Crystal  Space group  Method  Remark  Result
trigonal dititanium nitride  P3̄m1, #164  HSE06 hybrid DFT  -  electronic DOS in a window of about ±0.2 eV centered on the Fermi energy 0.689 states/eV per atom; average Fermi velocity 3.045 10⁵ m/s
hexagonal Cu₃Ru  P6̄m2, #187  MACE-MPA-0 (machine-learned potential)  -  C44 52.58 GPa; ν_VRH 0.337; longitudinal sound velocity v_l (polycrystalline) 4.959 km/s; v_t (polycrystal) 2.460 km/s; Debye characteristic temperature from elastic data 353.1 K
monoclinic PbSn₂Ca₃Se₆  C2/m, #12  PBEsol0  doubtful: it includes the strain energy of another functional's geometry  ΔE_mix vs. P4/mmm CaPbSe₂ and P4/mmm CaSnSe₂ 0.664 meV per atom
rhombohedral ZrVCN  R3m, #160  rVV10  -  electronic DOS in a window of about ±0.2 eV centered on the Fermi energy 0.487 states/eV per atom; average Fermi velocity 3.702 10⁵ m/s